| crystal | symmetry | case | functional | remark | result |
|---|---|---|---|---|---|
| bare amorphous InGaZnO4 | - | C atom (in C2H6N; bonded to 3 H and N; C-N 1.45 Å; one of 2 alike) of the adsorbed product of the step Hf(NMe2)3* → Hf(NMe2)2* + NMe2* (earlier: Hf(NMe2)4 dissociates at its bond to NMe2), coverage 0.86 per nm² | r²SCAN ΔSCF on r²SCAN+rVV10 geometries | its lab check passed, but had no case like this; one small patch, and a learned potential made the glass; the product may have lower forms | C 1s BE (vs. E_vac of the adsorbate-free surface, one-point calibration to experiment) 290.95 eV |
| silicon vacancy (V_Si) near the interface of SiO2 with (001)-oriented Si0.5Ge0.5 coherently strained to silicon | - | Si0.5Ge0.5 side of interface 1, d = 7.9 Å, NN = 2 Ge + 2 Si | HSE06 | one site in one model; the defect moves or rebonds away from this site; this method missed its lab check | U_eff (q = -2) 0.53 eV |
| the reaction N2O* → NO* + N* on Ir(111) precovered with 1.9 hfac per nm² | - | 1.61 nm² cell, hfac: hexafluoroacetylacetonate | harmonic transition-state theory on RPBE//rev-vdW-DF2 | the barrier may be far too high, as the top wasn't joined to the reactant; no saddle, as the path falls straight to the products; the reactant is unbound in this method, so this means little | log10 of the rate constant of the forward reaction in s⁻¹ at 200 °C 13.0; log10 of the rate constant of the forward reaction in s⁻¹ at 300 °C 13.1; log10 of the rate constant of the forward reaction in s⁻¹ at 400 °C 13.1 |
| ordered Hf0.5Zr0.5O2 | Pc, No. 7 | N–Al defect pair (N(O)–Al(Hf)), polar orthorhombic phase, Hf and Zr in alternate (001) planes, charge +3, spin 1/2, on the O site with 2 Hf and 1 Zr at a mean 2.11 Å, about C1 symmetry, nucleus: O with 1 N at 1.32 Å, 1 Hf at 2.16 Å and 1 Zr at 2.54 Å, 1.32 Å from the atom with the most spin | DD-PBE0 on HSE06 geometries | - | isotropic hyperfine interaction with the oxygen-17 nucleus -21.2 MHz; anisotropic ¹⁷O hyperfine coupling constant b (A∥ = a + 2b) -41.0 MHz; quadrupolar coupling constant χ of oxygen-17 -11.5 MHz; Voronoi spin population of the atom 0.226 electrons |
| Cl-for-Ni substitution at the coincidence-site-lattice interface of NiSi2(111) and 3C-SiC(111), both Si-terminated | - | interfacial solute density of one atom per 1.13 nm², 9:13 surface cells in coincidence at 13.9°, SiC side strained by 2.9% and 2.9% | r²SCAN | not checked against measurements; an idealized interface, with no sites tried inside the SiC; the conductor would break within itself first | surface segregation energy of a substitutional solute from bulk NiSi2 onto the NiSi2 fracture surface (< 0 when bound) -5.58 eV |
| α-cristobalite SiO2(101) with 4.9 single silanols per nm² | - | band of the Ru-C stretch of CH bonded to two C and Ru (mixed with the skeletal bend at CH bonded to two C and Ru; one mode per cell) at the reacting site after the step Ru(chd)(CO)3 → Ru(chd)(CO)2* + CO (chd = 1,3-cyclohexadiene), 1.6 nm² cell | rev-vdW-DF2 | not checked against measurements; the product may have lower forms; less sure, as it couples to atoms that were held | infrared band strength per cell for out-of-plane polarisation 4.0 km/mol |
| bare Ru(0001) | - | band of the symmetric Co-C stretch of CH bonded to two C and Co (one mode per cell) at the reacting site after the step CoCp(CO)2 → Co(C5H5)(CO)* + CO*, 1.0 nm² cell | r²SCAN+rVV10 | the product may have lower forms | average length of the stretching bonds 2.062 Å; Cartesian interatomic force constant along the bond 5.4 eV/Å²; contribution of the assigned motion to the band 73 % |
| amorphous In-Ga oxide (In:Ga = 2:1) | - | O atom (of a hydroxyl; neighbours Ga at 2.04 Å (which has 6 O), In at 2.32 Å (5 O), In at 2.39 Å (6 O); H at 0.971 Å; 0.97 Å from the defect) at interstitial H (charge +1; as a hydroxyl; nearest metals Ga at 2.4 Å, In at 2.6 Å, Ga at 2.9 Å, In at 2.9 Å and In at 3.1 Å), 1 eV broadening, energy scale calibrated to ZnO's measured peak | LAK with a full core hole on r²SCAN geometries | such values missed their lab check; a learned potential made the glass | O K-edge XANES onset energy at σ = 0.25 Mb 533.39 eV; spectral centroid Ec of the oxygen K-edge absorption in the range 528 to 548 eV 539.26 eV; O K-edge NEXAFS peak position (1st of 3) 535.1 eV; position of the 2nd of 3 oxygen K-edge absorption peaks 538.6 eV; O K-edge XAS peak energy E_peak (3rd of 3) 542.6 eV |
| wurtzite GaN | P6_3mc, No. 186 | F–Zn defect pair (F(i)–Zn(Ga)), charge -1, spin 1/2, about Cs symmetry, nucleus: F with 1 Zn at 1.96 Å, 1 N at 2.19 Å and 2 Ga at 2.20 Å, part of the defect, 2.19 Å from the atom with the most spin | HSE06 | in a test radical the isotropic part was over 25% off the all-electron value | smallest-magnitude principal value of the ¹⁹F hyperfine tensor 121 MHz; ¹⁹F principal hyperfine coupling constant (intermediate in magnitude) 123 MHz; largest-magnitude principal value of the ¹⁹F hyperfine tensor 540 MHz; core-polarisation correction to a_iso(¹⁹F) -93.1 MHz |
| an extra Fe atom in organosilicate glass (SiCOH) with two methyl groups to three Si | - | charge +2, Fermi level at mid-gap, mean over cells' lowest sites | DD-PBE0 on r²SCAN geometries | not checked against measurements; the glass is a bond-switching model | solution energy relative to an isolated Fe atom -1.35 eV |
| a free-standing (001) film of 6 cation layers cut from polar orthorhombic (Pca21) ZrO2 | - | polar axis c, with 1 × (O replaced by 2 Cl) on each face per 27 Å² cell, faces named by its polarization as cut | LDA on r²SCAN+rVV10 geometries | not checked against measurements; the film left that phase as it relaxed, and what it became depends on the search; rough, as the bare film leaves this phase | reaction energy relative to the bare film per O replaced by 2 Cl, consuming HCl and releasing H2O (negative if favorable) -1.377 eV |
| In-Ga-Zn oxide (amorphous, 2:1:2 metal atomic ratio) | - | 12 O atoms (those within 4 Å of the defect) at an O vacancy (charge 0; the missing O was bonded to 1 Ga and 3 Zn; nearest metals Zn at 1.2 Å, Ga at 1.9 Å, Zn at 2.3 Å, Zn at 2.6 Å and Zn at 3.6 Å) | r²SCAN | not checked against measurements; a learned potential made the glass | mean initial-state ΔEB(O 1s) relative to the same atoms with no defect 0.11 eV |
| the gas-phase oxidative addition CoH(PF3)3 + H2 → CoH3(PF3)3 | - | - | transition-state theory with Eckart tunneling on PW6B95-D3(BJ)//ωB97X-D3(BJ) | the same calculation in ωB97M-V missed its lab check on rates; in ωB97M-V at 300 °C it's limited by collisions, so only an upper bound; overstated, as the saddle lies below the reactants; may be far slower at low pressure | log₁₀ of the second-order rate constant (cm³ molecule⁻¹ s⁻¹) in the infinite-pressure limit at 100 °C -8.8; log₁₀ of the second-order rate constant (cm³ molecule⁻¹ s⁻¹) in the infinite-pressure limit at 200 °C -8.8; log₁₀ of the second-order rate constant (cm³ molecule⁻¹ s⁻¹) in the infinite-pressure limit at 300 °C -8.8; log₁₀ of the second-order rate constant (cm³ molecule⁻¹ s⁻¹) in the infinite-pressure limit at 400 °C -9.0 |
| the reaction Pt(MeCp)(CH3)3(g) + 9 H2O(g) → Pt(s) + 9 CO(g) + 17 H2(g) | - | - | ωB97M-V with measured sublimation enthalpies | this method missed its lab check | 298 K reaction enthalpy 10.36 eV |
| α-Al2O3 | R-3c | C on Al's site next to a vacancy of O, net spin 0 μB at charge +3 and 1 μB at charge +2, in a metastable form at charge +2 | r²SCAN | it has rearranged away from the named sites; one charge is never the lowest (negative U); an unsure charge correction; this method missed its lab check | (3+/2+) triple donor level above the valence band 3.16 eV; (3+/2+) triple donor level below the conduction band 3.99 eV |
| amorphous gallium-zinc oxide (5:1 Ga:Zn) | - | O atom (bonded to 2 Ga and 1 Zn; 3.08 Å from the defect) at an O vacancy (charge +2; the missing O was bonded to 3 Ga and 1 Zn; nearest metals Ga at 1.9 Å, Ga at 2.3 Å, Zn at 2.5 Å, Ga at 2.8 Å and Ga at 3.0 Å) | r²SCAN | such values missed their lab check; a learned potential made the glass; includes a lasting rearrangement of the glass | C_Q(¹⁷O) 4.83 MHz; EFG asymmetry parameter η 0.59 |